{"formula": "h-BN", "sg": "P6₃/mmc", "case": "defect pair of a N vacancy defect and interstitial H (Vac_N–Hᵢ), at the measured lattice, charge 0, atom: B with 1 H at 1.18 Å and 2 N at 1.43 Å, 1.2 Å from the defect", "xc": "PBEsol ΔSCF on r²SCAN geometries", "remark": "such values missed their lab check, which had only other elements", "ΔBE(B 1s) vs. defect-free bulk [eV]": -0.67}